DFT results

B3LYP-D4/C-PCM predicts that TS1 (Cd(OH)(H₂O)₂-SH + HF, Cd–S cleavage, CdS cluster model, aq.) (3 further explicit waters, etchant at 1 mol/L, a path on which the metal first binds the new group; at this point: Cd-F forms) has a Cd-S distance (bond to the leaving group) of 2.471 Å, a magnitude of the imaginary frequency of 66 cm-1, a Cd-F distance (forming bond) of 2.743 Å and an angle between the forming bond and the bond to the leaving group of 99 degrees.